Calculated properties

We ran hybrid DFT (HSE06) on Mg₄Nb₂O₉ (space group P-3c1) and found that its calculated least direct gap is 5.27 eV and its calculated band gap with spin-orbit coupling is 5.25 eV.

When Ca2Pd2Al (space group C2/c) is calculated with DFT (r2SCAN), the net moment is 0.00 μB/atom.

We ran DFT (r2SCAN) on Tm6Fe2Tl (space group Immm) and found that its volume is 24.6 Å³/atom.

We ran DFT (r2SCAN) on Tb₃Pt₂In₃ (space group P-62m) (remark: 4f moments left out) and found that its net moment is 0.00 μB/atom.

We ran derived from HSE06, and from the study of self-trapping (r2SCAN, with the carrier's self-interaction removed) on Th(SeO3)2 (space group P21/c) and found that its calculated band gap less the depth of the self-trapped hole's level is 3.66 eV.

We ran DFT (PBEsol) on Fe₃Sn (space group P6₃/mmc) and found that its energy of formation is 0.06 eV/atom.

When ThFe₂SiC (space group Cmcm) is calculated with r2SCAN+rVV10, the net moment is 0.00 μB/atom.

When Y₂Co₂O₇ (space group Fd-3m) is calculated with DFT (r2SCAN), the energy of formation is -2.37 eV/atom.